* Mg3Zn2O5 (010) surface (Immm, #71), 6.4 Å thin film: MACE-MPA-0 (machine-learned potential) surface energy σ 0.75 J/m²
* BAlAsSb (11-20) surface (R3m, #160), 7.8 Å thin film: r²SCAN (remark: doubtful: it includes the strain energy of another functional's geometry) surface energy σ 0.85 J/m²
* BeZnSTe (010) surface (Cm, #8), 5.8 Å thin film: PBEsol surface energy σ 0.40 J/m²
* KHgAs (11-20) surface (P6_3/mmc, #194), 9.0 Å thin film: r²SCAN surface energy σ 0.36 J/m²
* GeSiC (010) surface (Imm2, #44), 6.9 Å thin film: PET-OMat-S (machine-learned potential) surface energy σ 1.42 J/m²
* MgZn3S2Te2 (11-20) surface (P3m1, #156), 4.2 Å thin film: PET-OMAD-S+D3(BJ) (machine-learned potential) surface energy σ 0.53 J/m²
* W2Si3Ge (010) surface (Amm2, #38), 9.1 Å thin film: r²SCAN+rVV10 (remark: doubtful: it includes the strain energy of another functional's geometry) surface energy σ 2.53 J/m²
* orthorhombic PtSi (Pnma), (100) surface, 11.2 Å film: PBEsol surface energy σ 1.74 J/m²
* Zr2Ir (101) surface (I4/mcm, #140), 10.6 Å thin film: PBEsol surface energy σ 1.98 J/m²
* hcp ruthenium (10-10) surface, 11.6 Å thin film: SevenNet-l3i5 (machine-learned potential) surface energy σ 2.84 J/m²
* Pd6GeSi2 (10-10) surface (P-62m, #189), 22.7 Å thin film: PET-OMat-S (machine-learned potential) surface energy σ 1.33 J/m²
* TaRu3 (111) surface (Pm-3m, #221), 4.5 Å thin film: PBEsol surface energy σ 2.60 J/m²